First-principles data

Calculations on MgCr4O8 (R-3m, rhombohedral) with r2SCAN+U (remark: has imaginary modes; may be too low, without LO-TO splitting) yield a frequency of the highest phonon mode of 691 cm^-1.
With r2SCAN+U, we obtain for Rb2Nb6VCl18 (R-3, rhombohedral) (at T = 600 K) a third-order force as a percentage of the second-order force for classical thermal displacements of 22, a percentage of the inverse lifetime of heat-carrying phonons due to four-phonon collisions of 22 and a 100 × κ_C/(κ_P + κ_C) of 30.
With r2SCAN and HSE06, we obtain for SrCrSeO6 (C2) a vibrational frequency with the highest IR intensity of 432 cm^-1, an I_IR of the strongest band of 1270 km/mol, a sum of IR intensities of 6581 km/mol and a highest polar LO phonon frequency of 769 cm^-1.
With r2SCAN, we obtain for ZnRu2O6 (P321, trigonal) (at T = 600 K) a third-order force as a percentage of the second-order force for classical thermal displacements of 21, a percentage of the inverse lifetime of heat-carrying phonons due to four-phonon collisions of 6 and a 100 × κ_C/(κ_P + κ_C) of 20.
With r2SCAN, we obtain for α-Cu2P2O7 a specific heat at constant volume at 298 K of 0.600 J/(g K).
With r2SCAN+rVV10, we obtain for β-ReCl4 (P2/c, monoclinic) (at T = 300 K) a median phonon MFP for thermal transport of 16 nm, a median group velocity of heat-carrying phonons of 1.5 km s⁻¹ and a median phonon lifetime (heat-carrying modes) of 10 ps.
Calculations on LiZnN (F-43m) with r2SCAN yield an average self-force constant of Li of 91 N/m, an average self-force constant of Zn of 148 N/m and an average self-force constant of N of 177 N/m.
Calculations on Au2InTe3 (Cc, monoclinic) with r2SCAN+rVV10 yield a F_vib(50 K) of 15 meV/atom, a F_vib(100 K) of 6 meV/atom, a F_vib(200 K) of -28 meV/atom, a F_vib(298 K) of -74 meV/atom, a F_vib(600 K) of -259 meV/atom and a F_vib(1000 K) of -564 meV/atom.
Calculations on huntite (CaMg3(CO3)4) with r2SCAN yield a Raman shift of the strongest line of 1130 cm^-1, an area percentage of the strongest Raman peak of 45, a Raman efficiency of the strongest peak of 36 ×10⁻⁹ per cm per sr, a total Raman scattering efficiency S of 80 ×10⁻⁹ per cm per sr and a mean optical dielectric constant of 2.64.
With r2SCAN, we obtain for cubic Tb2O3 (at T = 300 K) a third-order force as a percentage of the second-order force for classical thermal displacements of 15, a percentage of the inverse lifetime of heat-carrying phonons due to four-phonon collisions of 2 and a 100 × κ_C/(κ_P + κ_C) of 6.
With r2SCAN, we obtain for Nd4O4Se3 (Amm2, orthorhombic) (at T = 300 K) an a-axis κ_ph within one 100 nm crystallite of 3.9 W/m·K, a lattice contribution to the thermal conductivity along b within one grain of size 100 nm of 5.3 W/m·K and an intragranular κ_lat along the c axis (grain size 100 nm) of 1.7 W/m·K.
With r2SCAN+SOC, we obtain for positive charge carriers (holes) in LiB2N2H11 (P2_1/c, monoclinic) a thermopower at 300 K for a doping level of 1e+18 cm⁻³ of 741 μV/K, a thermopower at 300 K for a doping level of 1e+19 cm⁻³ of 543 μV/K, a thermopower at 300 K for a doping level of 1e+20 cm⁻³ of 346 μV/K and a thermopower at 300 K for a doping level of 1e+21 cm⁻³ of 164 μV/K.